DFT results

crystal, space group, method, remark, excess enthalpy over a mechanical mixture of P3 Cs4WSeO6 and P3 Rb4WSeO6 [meV atom⁻¹]
Cs3RbWSeO6, #143, PBE, doubtful: it includes the strain energy of another functional's geometry, 2.939